A Ga atom (with a share of the trapped electrons; neighbours O at 1.90, 1.95 and 1.97 Å; nearest metal In at 2.76 Å; 1.08 Å from the defect) at an O vacancy (charge 0; the missing O was bonded to 2 In and 1 Ga; nearest metals Ga at 1.1 Å, In at 2.0 Å, In at 3.0 Å, Zn at 3.2 Å and In at 3.6 Å) in amorphous InGaZnO4 (cooled at 270 K/ps) was studied in LAK on r²SCAN geometries (remark: such values missed their lab check; a learned potential made the glass; includes a lasting rearrangement of the glass), where its quadrupole coupling C_Q of ⁷¹Ga equals -24.5 MHz and its field-gradient asymmetry η equals 0.52.